1. Ge(100)-(2×1), with one Cl on each dimer atom, etch step (*Ge)2(*GeCl)GeCl + HF(g) → (*Ge)2(*GeCl)GeF + HCl(g) (HF replacing Cl), 1.28 nm² cell: r²SCAN+rVV10 Ge-F distance at the transition state (a bond that the reaction forms) 2.05 Å, Cl-H distance at the transition state (a bond that the reaction forms) 1.68 Å, F-H distance at the transition state (a bond that the reaction breaks) 1.05 Å, Ge-Cl distance at the transition state (a bond that the reaction breaks) 2.71 Å
2. Si(111):H (1 H per top Si), etch step (*Si)GeBr3 + HF(g) + H2O(g) → *SiH + GeBr3F(g) + H2O(g) (HF breaking the last Ge-Si back bond, with H2O as the proton's relay), 1.15 nm² cell: r²SCAN+rVV10 Ge-F distance at the transition state (a bond that the reaction forms) 1.85 Å, O-H distance at the transition state (a bond that the reaction forms) 0.99 Å, Si-H distance at the transition state (a bond that the reaction forms) 1.84 Å, F-H distance at the transition state (a bond that the reaction breaks) 1.68 Å, O-H distance at the transition state (a bond that the reaction breaks) 1.33 Å, Ge-Si distance at the transition state (a bond that the reaction breaks) 3.00 Å